Computed values

Within DFT-PBEsol, Li7Al3 [C2/m] is found to have an atomic volume of 15.9 Å3/atom. MnPt$_{6}$Ta [No. 123] was studied in PET-OMat-S (machine-learned potential) (remark: without LO-TO splitting), where its maximum zone-center phonon frequency (no LO-TO splitting) equals 185 cm^-1. MnNiPdPt [No. 10] was studied in DFT-r2SCAN, where its magnetic moment per atom equals 1.34 Bohr magnetons per atom. AsBiPd$_{6}$ [No. 166] (uniaxial strain ε = +1.5% along [0001]) was studied in DFT-r2SCAN, where its ⟨ε$_{⊥}$⟩ equals -0.472 %. Within r²SCAN+rVV10, Al$_{5}$Ru$_{2}$Ti [No. 47] is found to have a formation energy from the elements of -0.47 eV atom⁻¹. Ag$_{7}$Zn$_{3}$ [No. 12] was studied in DFT-r2SCAN, where its a-axis length equals 9.550 Å, its lattice constant b equals 2.882 Å, its c-axis length equals 12.04 Å, its density equals 9.684 g cm⁻³, its average nearest-neighbor distance equals 2.761 Å and its cell angle beta (conventional cell) equals 100.1 deg. Cr6IrRh [Pm-3] (+2% biaxial strain in the (001) plane, other dimensions held) was studied in PET-OMat-S (machine-learned potential), where its E(ε) − E(0) equals 14.91 meV/atom and its mean in-plane stress σ$_{∥}$ (positive = tensile) equals 8.626 GPa. PbBeZn2Se4 [P3m1] was studied in DFT-PBEsol, where its atomic volume equals 23.9 Å3/atom. Within PBEsol+D3, tarbuttite (HO$_{5}$PZn$_{2}$) is found to have an electron band mass of 0.42 mₑ. Cu$_{3}$InSe$_{6}$ [No. 65] was studied in DFT-HSE06, where its mean density of states in a window of roughly ±0.2 eV centred on E$_{F}$ equals 0.491 states/eV per atom. HgMn$_{2}$S$_{2}$Te [No. 44] was studied in DFT-PBEsol (remark: not the ground state), where its Debye temperature Θ$_{D}$ from the average sound velocity equals 180.1 K. Within revPBE0, Hf$_{2}$S$_{4}$Se$_{2}$Zr [No. 164] is found to have a theoretical min. direct gap of 2.428 eV. C$_{6}$H$_{6}$N$_{2}$O$_{2}$Te [No. 2] (P = 2 GPa) was studied in mBEEF (remark: doubtful), where its electron band mass equals 2.68 mₑ. Within DFT-PBEsol, MoN$_{6}$W$_{5}$ [No. 156] (+1% isotropic strain within the (0001) plane) is found to have a mean density of states in a window of roughly ±0.4 eV centred on E$_{F}$ of 0.677 states/eV per atom, an E(ε) − E(0) of 3.123 meV/atom and a mean in-plane stress σ$_{∥}$ (positive = tensile) of 4.266 GPa. A 2D sheet of Cl$_{2}$Mg (under an in-plane biaxial strain of -0.5%) was studied in WC, where its valence band maximum below the vacuum level equals 8.26 eV. BGa$_{2}$N$_{2}$Sb [No. 156] was studied in DFT-HSE06, where its theoretical bandgap equals 0.00 eV. Within vdW-DF-C09, C$_{18}$H$_{14}$N$_{2}$S$_{4}$ [No. 14] (+1% isotropic strain within the (100) plane) (remark: doubtful) is found to have an electron band mass of 3.76 mₑ. Within PET-MAD-S 1.6 (machine-learned potential), Na$_{2}$O$_{4}$RbV [No. 121] is found to have an elastic modulus C$_{44}$ of 18.71 GPa, a VRH Poisson's ratio of 0.302, a v$_{L}$ (polycrystal) of 4.797 km/s, a shear sound speed (polycrystalline) of 2.557 km/s and a Debye temperature Θ$_{D}$ from the average sound velocity of 340.5 K. Within LDA (VWN), AsS$_{3}$Sn [No. 12] is found to have an electron band mass of 0.23 mₑ. Within r²SCAN+D3(BJ), AgF2 [Cmce] (+0.5% biaxial strain in the (010) plane) is found to have a maximum distance from Ag to its first-shell neighbors of 2.084 Å and a strain perpendicular to the (010) plane of -0.445 %. InRu$_{2}$Y$_{3}$ [No. 123] (uniaxial strain ε = -1% along [100]) was studied in DFT-HSE06, where its atomic volume equals 21.7 Å3/atom. Within TASK, CuAl2PSe2 [I-4m2] is found to have an electron band mass of 0.54 mₑ. Within r²SCAN+D4, C$_{14}$N$_{2}$H$_{6}$SeS [No. 1] (remark: doubtful) is found to have a harmonic mean of the directional hole effective masses of 0.489 mₑ. Bi$_{2}$Mg$_{2}$O$_{8}$Sr [No. 148] was studied in DFT-HSE06, where its atomic volume equals 14.1 Å3/atom. Within DFT-r2SCAN, HfKLaO$_{6}$Ti [No. 216] is found to have an atomic volume of 12.8 Å3/atom. Y3Cu4Ge4 [Immm] was studied in DFT-PBEsol, where its mean density of states in a window of roughly ±0.4 eV centred on E$_{F}$ equals 0.241 states/eV per atom, its shear modulus (VRH average) equals 75.51 GPa, its Young's modulus (Voigt–Reuss–Hill average) equals 184.5 GPa, its VRH Poisson's ratio equals 0.222, its v$_{L}$ (polycrystal) equals 5.418 km/s and its shear sound speed (polycrystalline) equals 3.240 km/s. Within DFT-PBEsol, Ge$_{3}$HfO$_{14}$Y$_{4}$ [No. 166] is found to have a formation energy from the elements of -2.95 eV atom⁻¹. C$_{4}$MoNb$_{2}$Zr [No. 166] was studied in PBEsol+DMFT, where its largest lasting magnetic moment of any d shell in the paramagnetic regime equals 0.113 μ_B, its largest instantaneous d-shell magnetic moment equals 1.743 μ_B and its m*/m$_{band}$ equals 1.069. As$_{2}$Ca$_{3}$Hg$_{3}$Sb [No. 189] was studied in DFT-r2SCAN (remark: doubtful), where its mean density of states in a window of roughly ±0.2 eV centred on E$_{F}$ equals 0.259 states/eV per atom. Within r²SCAN+SOC, Ba6MgAg [I4/mmm] is found to have a formation energy from the elements of -0.04 eV atom⁻¹. Cr2B3 [Cmcm] was studied in DFT-r2SCAN, where its K$_{0}$ equals 312 GPa. FeNi$_{3}$S$_{4}$ [No. 215] was studied in DFT-r2SCAN (remark: doubtful), where its lowest optical-branch frequency at the BZ center (negative for an imaginary mode) equals 119.8 cm^-1.